First-principles data

## amorphous In-Ga oxide (In:Ga = 1:5), Ga atom (bonded to 5 O; 3.38 Å from the defect) at an O vacancy holding one H (charge -1; as H on metal; the missing O was bonded to 1 In and 2 Ga; nearest metals Ga at 1.4 Å, Ga at 1.6 Å, In at 2.4 Å, Ga at 2.8 Å and Ga at 3.4 Å)
HSE06 on r2SCAN geometries results
remark: such values missed their lab check; a learned potential made the glass; metals trap two of the electrons, and in HSE06 such forms are almost never as stable as charge +1
quadrupole coupling C_Q of ⁷¹Ga: -17.0 MHz

## amorphous form of Ga2O3, Ga atom (bonded to 4 O; to 5 O without the defect; 3.61 Å from the defect) at an O vacancy with one H 2.5 Å away (charge -1; as H on metal; the missing O was bonded to 3 Ga; the metals nearest to the vacant site are Ga at 1.1 Å, Ga at 1.6 Å, Ga at 2.5 Å, Ga at 3.1 Å and Ga at 3.4 Å)
r2SCAN results
remark: such values missed their lab check; a learned potential made the glass; metals trap two of the electrons
quadrupole coupling C_Q of ⁷¹Ga: 11.3 MHz
field-gradient asymmetry η: 0.83